According to transition-state theory on r²SCAN+rVV10, the reaction O-[C4H12NSi]* + MoO2Br2 → O-MoOBr2(O[C4H12NSi])* at a full inhibitor layer of bis(dimethylamino)dimethylsilane (bound by SiMe2(NMe2)2 + H* → SiC4H12N* + C2H7N; 2.1 per nm²), less one molecule per cell, on amorphous SiO2 surface bearing 4.1 OH groups per nm² (1.45 nm² slab cell, gas phase at 10 Pa) (remark: not checked against measurements; an unconfirmed saddle; one patch of a glass that a learned potential made; the product can fall back, so it assumes a further step that takes 1 s; the reference layer relaxed to a lower form; the slab has a lower form; with estimated vibrations) has a log10 of net reaction events per site per second at 250 °C, disregarding competing reactions of -9.5, a log10 of net reaction events per site per second at 400 °C, disregarding competing reactions of -9.4 and a log10 of net reaction events per site per second at 550 °C, disregarding competing reactions of -10.2.